DFT results

centrosymmetric tetragonal P42/nmc ZrO2 with S on 1.56% of the anion positions, variable-cell relaxation to zero stress, Zr32O63S supercell by r²SCAN+rVV10 -> volume per cation site 34.26 Å³
La-substituted polar orthorhombic HfO2 with La on 12.5% of cation sites and 3.12% of the O sites vacant to compensate it, (001) film, 0% biaxial strain, one Hf28La4O62 SQS, lowest-barrier unconstrained switching path found, 32 f.u. by r²SCAN+rVV10 -> volume per cation site (at the transition state) 34.69 Å³, calculated band gap (at the transition state) 3.71 eV
Er-substituted polar orthorhombic ZrO2 with Er on 6.25% of cation sites and 1.56% of the O sites vacant to compensate it, (111) thin film, in-plane biaxial strain +2%, one Zr30Er2O63 quasirandom supercell, homogeneous ferroelectric switching with the path passing through the tetragonal polymorph by r²SCAN+rVV10 (remark: 4f levels left out) -> volume per cation site (at the transition state) 34.79 Å³, calculated band gap (at the transition state) 4.06 eV
layered hexagonal (held flat) AlN with O on 6.25% of the anion sites and compensating vacancies on 2.08% of the cation sites, clamped to the wurtzite phase's (0001) plane at +3% biaxial strain, Al47N45O3 cell by r²SCAN+rVV10 -> volume per cation site 18.75 Å³, c/a ratio 1.325, mean in-plane stress (positive if tensile) -14.3 GPa
polar orthorhombic (Pca21) HfO2 with Er on 6.25% of the cation sites and compensating vacancies on 1.56% of the O sites, clamped to the polar phase's (111) plane at -2% biaxial strain, in its own lowest orientation, one quasi-random Hf30Er2O63 cell by r²SCAN+rVV10 -> volume per cation site 32.73 Å³, mean in-plane stress (positive if tensile) -8.2 GPa
Ga-substituted polar orthorhombic Hf0.25Zr0.75O2 with Ga on 6.25% of cation sites and 1.56% of the O sites vacant to compensate it, zero pressure, single Zr23Hf7Ga2O63 SQS realization, uniform (no nucleation or domain walls) switching via Pbcm with through-plane O displacement past the cations by r²SCAN+rVV10 -> volume per cation site (at the transition state) 32.71 Å³, calculated band gap (at the transition state) 3.85 eV
wurtzite GaN with Ca on 16.7% of the cation sites and Hf on 16.7% of the cation sites, (0001) film at -2% biaxial strain, one quasi-random Ga32Ca8Hf8N48 cell, uniform polarization reversal through the layered hexagonal structure by r²SCAN+rVV10 -> volume per cation site (at the transition state) 25.09 Å³, c/a ratio (at the transition state) 1.641, calculated band gap (at the transition state) 1.83 eV
zinc-blende-type AlN alloyed with Zn and Ge at cation fractions of 8.33% and 8.33%, respectively, 0 GPa, Al40Zn4Ge4N48 quasirandom supercell, single configuration by r²SCAN+rVV10 -> volume per cation site 21.10 Å³
Ge- and Ce-codoped o-Hf0.5Zr0.5O2 (Pca2₁), Ge at 3.12% and Ce at 3.12% of the cation sublattice, zero pressure, single Hf15Zr15GeCeO64 SQS realization, uniform (no nucleation or domain walls) switching via Pbcm with through-plane O displacement past the cations by r²SCAN+rVV10 -> volume per cation site (at the transition state) 32.75 Å³, calculated band gap (at the transition state) 2.39 eV
polar orthorhombic (Pca21) HfO2 with Se on 1.56% of the anion sites, stress-free, Hf32O63Se cell by r²SCAN+rVV10 -> volume per cation site 33.48 Å³, mean polar displacement of the anions from their fluorite sites 0.302 Å
HfO2:Ti (Pca2₁, Ti on 6.25% of cation sites), lattice-matched to the polar phase's (001) plane under +1% biaxial strain, own minimum-energy orientation, cation disorder from a single Hf30Ti2O64 SQS by r²SCAN+rVV10 -> volume per cation site 33.13 Å³, mean in-plane stress (positive if tensile) 2.5 GPa
(Ca, Zr)-codoped w-AlN with Ca on 8.33% and Zr on 8.33% of cation sites, (0001) thin film, in-plane biaxial strain 0%, one Al40Ca4Zr4N48 quasirandom supercell, homogeneous ferroelectric switching along the path through the planar h-BN-like configuration by r²SCAN+rVV10 -> volume per cation site (at the transition state) 20.30 Å³, c/a ratio (at the transition state) 1.422, calculated band gap (at the transition state) 1.92 eV
wurtzite GaN with Be on 16.7% of the cation sites and Si on 16.7% of the cation sites, stress-free, one quasi-random Ga32Be8Si8N48 cell, uniform polarization reversal through the layered hexagonal structure by r²SCAN+rVV10 -> volume per cation site (at the transition state) 20.59 Å³, c/a ratio (at the transition state) 1.469, calculated band gap (at the transition state) 2.12 eV
Zn- and W-codoped o-Hf0.5Zr0.5O2 (Pca2₁), Zn at 3.12% and W at 3.12% of the cation sublattice, unstressed, a single quasi-random Hf15Zr15ZnWO64 supercell, uniform P reversal in which polar and spacer layers trade places by r²SCAN+rVV10 (remark: another path to the same state is lower) -> volume per cation site (at the transition state) 35.63 Å³, calculated band gap (at the transition state) 3.20 eV
ZnO:Cd (8.33 cat%), layered hexagonal structure with the layers fixed flat, lattice-matched in plane to wurtzite (0001), biaxially strained by -3%, one SQS supercell (Zn44Cd4O48) by r²SCAN+rVV10 -> volume per cation site 24.40 Å³, c/a ratio 1.787, mean in-plane stress (positive if tensile) -9.9 GPa
nonpolar orthorhombic Pbcn polymorph of HfO2 at an Y cation fraction of 6.25% and a compensating O-vacancy site fraction of 1.56%, lattice-matched to the polar phase's (001) plane under -3% biaxial strain, own minimum-energy orientation, cation disorder from a single Hf30Y2O63 SQS by r²SCAN+rVV10 -> volume per cation site 35.75 Å³, mean in-plane stress (positive if tensile) -6.8 GPa
ZB Zn0.67Mg0.33O containing 16.7% strontium (cation basis), 0 GPa, Zn24Mg16Sr8O48 quasirandom supercell, single configuration by r²SCAN+rVV10 -> volume per cation site 25.62 Å³
Sc-doped antipolar orthorhombic Pbca Hf0.75Zr0.25O2 with 6.25% Sc on the cation sites and 1.56% charge-compensating O vacancies on the O sites, 0 GPa, Hf23Zr7Sc2O63 quasirandom supercell, single configuration by r²SCAN+rVV10 -> volume per cation site 33.10 Å³
Ca- and Ta-codoped o-ZrO2 (Pca2₁), Ca at 6.25% and Ta at 12.5% of the cation sublattice, zero pressure, single Zr26Ta4Ca2O64 SQS realization, lowest switching path found with all atoms free to move independently, 32 f.u. by r²SCAN+rVV10 -> volume per cation site (at the transition state) 33.83 Å³, calculated band gap (at the transition state) 4.17 eV
Ba-substituted polar orthorhombic Hf0.5Zr0.5O2 with Ba on 3.12% of cation sites and 1.56% of the O sites vacant to compensate it, (001) thin film, in-plane biaxial strain 0%, one Zr16Hf15BaO63 quasirandom supercell, homogeneous ferroelectric switching with the path passing through the tetragonal polymorph by r²SCAN+rVV10 (remark: the tetragonal structure is no minimum here, so the path may pass by others) -> volume per cation site (at the transition state) 33.94 Å³, calculated band gap (at the transition state) 4.29 eV
t-Hf0.25Zr0.75O2:Mg (P42/nmc) with 3.12% Mg on the cation sublattice and 1.56% charge-compensating V_O on the O sublattice, 0 GPa, Zr24Hf7MgO63 quasirandom supercell, single configuration by r²SCAN+rVV10 -> volume per cation site 33.31 Å³
Lu-substituted polar orthorhombic Hf0.5Zr0.5O2 with Lu on 6.25% of cation sites and 1.56% of the O sites vacant to compensate it, (111) thin film, in-plane biaxial strain 0%, one Hf15Zr15Lu2O63 quasirandom supercell, homogeneous ferroelectric switching along the polar/spacer layer-exchange path by r²SCAN+rVV10 -> volume per cation site (at the transition state) 33.66 Å³, calculated band gap (at the transition state) 4.13 eV
AlN in the flat-layer P6_3/mmc-type hexagonal structure (planarity imposed), with Mg on 16.7% and Hf on 16.7% of cation sites, lattice-matched in plane to wurtzite (0001), biaxially strained by -2%, one SQS supercell (Al32Mg8Hf8N48) by r²SCAN+rVV10 -> volume per cation site 20.15 Å³, c/a ratio 1.459, mean in-plane stress (positive if tensile) -39.3 GPa
t-HfO2:Ba (P42/nmc) with 6.25% Ba on the cation sublattice and 3.12% charge-compensating V_O on the O sublattice, lattice-matched to the polar phase's (111) plane under 0% biaxial strain, own minimum-energy orientation, cation disorder from a single Hf30Ba2O62 SQS by r²SCAN+rVV10 (remark: the tetragonal cell is distorted, and is tetragonal only on average) -> volume per cation site 33.92 Å³, mean in-plane stress (positive if tensile) 0.8 GPa